{"compound": "ZnInGaO4", "space_group": "R3m, no. 160", "system": "Fe(In) center, ordered structure, charge state +2, 3 unpaired electrons, phonon-carrier scattering neglected, defect concentration 1×10²⁰ cm⁻³, T = 300 K, RTA", "method": "HSE06 (partly with r2SCAN force constants) + T-matrix and Boltzmann transport", "remark": "the same calculation in r2SCAN missed its lab check on dopants that give free carriers; the defect's scattering is probably a little low; leaves out scattering by the defect's spin or reorientation; the change in the bonds probably reaches beyond the atoms calculated; the real, disordered material conducts heat much less well", "phonon MFP Λ at κ_cum/κL = 50% [nm]": 210}
{"compound": "isolated Co adatom on one pseudomorphic Co layer grown on Ru(0001)", "method": "PBEsol", "remark": "the added element's arrangement is assumed", "energy in the hcp hollow less that in the fcc hollow [eV]": -0.118}
{"compound": "the reaction AlH3(N(CH3)3)* → AlH3* + N(CH3)3* on Al-terminated Al3Ti(110) precovered with 6.4 I per nm²", "system": "1.4 nm² cell", "method": "harmonic transition-state theory on r2SCAN+rVV10//rev-vdW-DF2", "remark": "the same calculation in rev-vdW-DF2 missed its lab check on clean surfaces' barriers; the layer has a lower arrangement that the search missed; any barrier to entering the layer is left out; only an estimate, as no saddle converged; may be too fast, as any rise to the separated fragments isn't counted", "log10 of the probability of reaction per impinging gas molecule at 300 °C, provided the layer does not block it": -1.3}
{"compound": "In2O3(111) (bixbyite, Ia-3, fluorinated surface, 3.4 F/nm²)", "system": "ligand transfer F* + AlCl(CH3)2 → CH3* + AlFCl(CH3), which hands CH3 to a top In atom (originally bonded to 3 O and 3 F; already with 2 CH3 in place of as many F; already 2.7 Å from its original site), 1.78 nm² supercell", "method": "rev-vdW-DF2//r2SCAN+rVV10", "remark": "r2SCAN+rVV10 missed its lab check on barriers; the barrier may be largely the molecule's release from another site", "transition-state energy relative to the separated reactants [eV]": -0.69}
{"compound": "the reaction 5 Mo(C6H6)2(g) + 3 SiH3N(CH3)2(g) → Mo5Si3(s) + 10 C6H6(g) + 3 CH3NCH2(g) + 6 H2(g)", "method": "RPBE//rev-vdW-DF2", "remark": "this method missed its lab check, putting depositions too far uphill", "electronic reaction energy ΔEr [eV]": -8.67, "Gibbs free energy of reaction at 200 °C and 1 bar partial pressure of each gas [eV]": -16.59, "Gibbs free energy of reaction at 300 °C and 1 bar partial pressure of each gas [eV]": -18.10, "Gibbs free energy of reaction at 400 °C and 1 bar partial pressure of each gas [eV]": -19.61}
{"compound": "hydroxylated m-HfO2(-111) with 2.3 terminal and 2.3 bridging OH groups per nm²", "system": "band of the O-H stretch of hydrogen-bonded OH bonded to two Hf (the 2nd highest in wavenumber of 3 such; one mode per cell) at the reacting site after the step O-H* + TiCl4 → O-TiCl3* + HCl, 1.3 nm² surface cell", "method": "r2SCAN+rVV10", "remark": "such values missed their lab check in r2SCAN+rVV10; the product may have lower forms; rough for a hydrogen-bonded group", "ν_anh (Morse estimate) [cm-1]": 2982}
{"compound": "subsurface interstitial B under the Nb(110) surface", "system": "1.6 B atoms/nm², most stable site 2.15 to 4.3 Å deep", "method": "rev-vdW-DF2", "Δz of B from the topmost clean-surface atoms (positive outward) [Å]": -3.35, "distance between B and the closest Nb atom [Å]": 2.12, "Bader charge on B [e]": -1.38}
{"compound": "m-Hf0.5Zr0.5O2 (001) slab in vacuum (P21/c, 2 cation layers)", "system": "alternating Hf and Zr planes, 2 O per surface per 27 Å² cell replaced by 2 F each", "method": "r2SCAN+rVV10", "remark": "not checked against measurements", "in-plane surface stress τ in the direction of the 5.11 Å cell vector (positive in tension) [N/m]": -0.45, "surface stress component perpendicular to the 5.11 Å axis (positive in tension) [N/m]": 0.98, "shear surface stress along the 5.11 Å cell edge (absolute value) [N/m]": 0.20}